Calculated properties

Experimentally, unstrained Au (Fm-3m) has a plasma energy of 9 eV (Drude, interband term separate), a plasma energy of 8.6 eV (Drude fit to optical data) and a plasma energy of 8.9 eV (Drude fit with constant interband permittivity). At the OFR2 level, face-centered cubic gold ([001] axis strained uniaxially by -3%) shows a density of states within about 0.2 eV of the Fermi level of 0.281 states/eV per atom, a mean Fermi velocity of 13.64 10⁵ m/s, a Drude plasma energy (mean over directions) of 8.987 eV, a Drude plasma energy (in the basal plane) of 9.008 eV, a Drude plasma energy (along c) of 8.945 eV and a resistivity times mean free path, ρλ (mean over directions) of 8.394 10⁻¹⁶ Ω m².

At the DFT-LDA level, orthorhombic Ru2PtAg (space group Pmmm) shows a density of states within about 0.2 eV of the Fermi level of 1.193 states/eV per atom and a mean Fermi velocity of 3.271 10⁵ m/s.

According to HISS+SOC, SrAg4In (space group F-43m) (on the lattice of SrPt4In) has a density of states within about 0.2 eV of the Fermi level of 0.375 states/eV per atom.

At the LDA (VWN) level, CaRuPtSi2 (space group I-4m2) shows a density of states within about 0.2 eV of the Fermi level of 0.314 states/eV per atom.

At the mBEEF level, cubic ordered Ta0.5Nb0.5W0.5Mo0.5 (space group F-43m) shows a density of states within about 0.2 eV of the Fermi level of 0.554 states/eV per atom and a mean Fermi velocity of 8.421 10⁵ m/s.

According to AM05, tetragonal Pd5ZnP (space group P4/mmm) has a density of states within about 0.2 eV of the Fermi level of 0.413 states/eV per atom.

According to vdW-DF3-opt1, tetragonal ordered TaZrGe0.5Si0.5 (space group P4mm) has a density of states within about 0.2 eV of the Fermi level of 0.679 states/eV per atom.

According to GGA-PBEsol, Zr2AlC (space group P63/mmc) (on the lattice of Nb2AlC) has a density of states within about 0.2 eV of the Fermi level of 0.650 states/eV per atom.